{"formula": "gallium nitride", "case": "Li_Ga-S_N, charge 0, spin 1/2, about Cs symmetry, nucleus: Ga with 4 N at 1.94 to 1.95 Å, 3.52 Å from the atom with the most spin", "xc": "PBEsol on HSE06 geometries", "quadrupole coupling eQVzz/h of ⁶⁹Ga [MHz]": 1.83, "net spin on the atom (in its Voronoi cell) [electrons]": -0.001}